PBEsol+SOC gives NpPt2 (space group Fd-3m) a DOS within ~0.2 eV of E_F of 1.970 states/eV per atom, a maximum spin magnetic moment on a single atom of 3.364 μ_B and a largest orbital moment magnitude on any atom of 3.053 μ_B.
DFT (LDA) predicts that Bi3Sb2Te2 (space group C2/m) has a DOS within ~0.2 eV of E_F of 0.306 states/eV per atom.
PBEsol+SOC predicts that Fe4Co4PtNi (space group Amm2) (P = 15 GPa) has a DOS within ~0.2 eV of E_F of 1.282 states/eV per atom, a maximum spin magnetic moment on a single atom of 2.427 μ_B and a largest orbital moment magnitude on any atom of 0.070 μ_B.
r2SCAN+rVV10 gives MnZnB (space group Cmmm) a DOS within ~0.2 eV of E_F of 0.388 states/eV per atom, a spin polarization near the Fermi level of -21.93 % and a maximum spin magnetic moment on a single atom of 1.372 μ_B.
DFT-PBEsol predicts that Y5CoAg4 (space group P4/mmm) has a DOS within ~0.2 eV of E_F of 0.777 states/eV per atom, a spin polarization near the Fermi level of -1.37 % and a maximum spin magnetic moment on a single atom of 0.910 μ_B.
BLYP gives Ti3NbRu3Co (space group P4mm) a DOS within ~0.2 eV of E_F of 0.847 states/eV per atom.
DFT-r2SCAN gives Cu7Ag (space group P-6m2) (+1.5% (10-10) biaxial strain) a DOS within ~0.2 eV of E_F of 0.326 states/eV per atom, an energy relative to the unstrained structure of 2.900 meV atom⁻¹ and an average in-plane stress (σ_xx + σ_yy)/2 (tensile > 0) of 2.501 GPa.
DFT (LDA) gives B2 TiRu (uniaxially strained by +0.75% along [111]) a DOS within ~0.2 eV of E_F of 0.262 states/eV per atom, an average Fermi velocity of 7.115 10⁵ m/s, an energy relative to the unstrained structure of 0.585 meV atom⁻¹ and an applied uniaxial stress (σ > 0 for tension) of 1.802 GPa.
DFT-PBEsol predicts that Sc4RhCu2Pb (space group R-3m) (keeping the Sc4RhCu2Ga lattice) has a DOS within ~0.2 eV of E_F of 0.777 states/eV per atom.
DFT-PBEsol predicts that ZrNbMn2Ge2 (space group P4mm) has a DOS within ~0.2 eV of E_F of 0.601 states/eV per atom, a spin polarization near the Fermi level of -4.70 % and a maximum spin magnetic moment on a single atom of 2.019 μ_B.
DFT-r2SCAN gives Gd2BiO2 (space group I4/mmm) (-1% (001) biaxial strain) a DOS within ~0.2 eV of E_F of 0.124 states/eV per atom, a spin polarization near the Fermi level of -3.30 %, a maximum spin magnetic moment on a single atom of 6.910 μ_B, an energy relative to the unstrained structure of 2.357 meV atom⁻¹ and an average in-plane stress (σ_xx + σ_yy)/2 (tensile > 0) of -1.854 GPa.
DFT-PBEsol gives La4SnPbGe4 (space group P4/m) a DOS within ~0.2 eV of E_F of 0.440 states/eV per atom.
DFT (LDA) gives Ca2Co3PdGe2P2 (space group C2) a DOS within ~0.2 eV of E_F of 0.710 states/eV per atom, a spin polarization near the Fermi level of 5.31 % and a maximum spin magnetic moment on a single atom of 0.513 μ_B.
BLYP gives LaFeCuAl5 (space group Imm2) a DOS within ~0.2 eV of E_F of 0.500 states/eV per atom.
OFR2 gives Y2Pd3ZnSi4 (space group P-4m2) (+2% biaxial (001) strain at constant perpendicular cell length) a DOS within ~0.2 eV of E_F of 0.310 states/eV per atom, an energy relative to the unstrained structure of 9.902 meV atom⁻¹ and an average in-plane stress (σ_xx + σ_yy)/2 (tensile > 0) of 4.848 GPa.
rev-vdW-DF2 predicts that PbHgSe2 (space group Amm2) has a DOS within ~0.2 eV of E_F of 0.342 states/eV per atom and an average Fermi velocity of 3.837 10⁵ m/s.